## hexagonal Mg2ZnBN3 in P6_3/mmc, hexagonal
r2SCAN results
theoretical density: 3.27 g/cm^3
energy above the convex hull of competing phases: 12 meV atom⁻¹
atomisation energy per atom: 4.50 eV per atom

## cubic ordered Mg0.75Cd0.25S in P-43m, cubic
r2SCAN results
theoretical density: 2.80 g/cm^3
energy above the convex hull of competing phases: 22 meV atom⁻¹
atomisation energy per atom: 3.68 eV per atom

## tetragonal BaSr3Sb2O in I4mm, tetragonal
r²SCAN+rVV10 results
theoretical density: 4.96 g/cm^3
energy above the convex hull of competing phases: -1 meV atom⁻¹
atomisation energy per atom: 4.22 eV per atom

## triclinic Cd8Zn3IrTe12 in P1, triclinic
r²SCAN+rVV10 results
theoretical density: 6.06 g/cm^3
energy above the convex hull of competing phases: 107 meV atom⁻¹
atomisation energy per atom: 2.61 eV per atom

## tetragonal CuIn2AsS2 in I-4m2, tetragonal
r²SCAN+rVV10 results
theoretical density: 5.15 g/cm^3
energy above the convex hull of competing phases: 34 meV atom⁻¹
atomisation energy per atom: 3.61 eV per atom

## Sr2IrAl in R3m
r2SCAN results
theoretical density: 4.93 g/cm^3
energy above the convex hull of competing phases: 25 meV atom⁻¹
atomisation energy per atom: 4.07 eV per atom
Fermi-level density of states: 0.61 per eV per atom

## trigonal Ce2(CN2)N2 in P-3m1, trigonal
r2SCAN results
theoretical density: 5.47 g/cm^3
energy above the convex hull of competing phases: -78 meV atom⁻¹
atomisation energy per atom: 6.20 eV per atom

## Ta2Cr in I4/mmm
r²SCAN+rVV10 results
theoretical density: 14.57 g/cm^3
energy above the convex hull of competing phases: 58 meV atom⁻¹
atomisation energy per atom: 6.75 eV per atom
Fermi-level density of states: 0.86 per eV per atom

## MgAlCrO4 spinel in Imma, orthorhombic
r2SCAN results
theoretical density: 4.01 g/cm^3
energy above the convex hull of competing phases: 3 meV atom⁻¹
atomisation energy per atom: 5.82 eV per atom

## orthorhombic Ba2Ti5O9 in Pmm2, orthorhombic
r²SCAN+U results
theoretical density: 5.49 g/cm^3
energy above the convex hull of competing phases: 40 meV atom⁻¹

## tetragonal Ti3BiTe in P4/nmm, tetragonal
r2SCAN results
theoretical density: 6.46 g/cm^3
energy above the convex hull of competing phases: 129 meV atom⁻¹
atomisation energy per atom: 4.08 eV per atom
Fermi-level density of states: 0.68 per eV per atom

## KCuMg28Al2O32 in Cmmm, no spin
r²SCANh results
theoretical density: 3.72 g/cm^3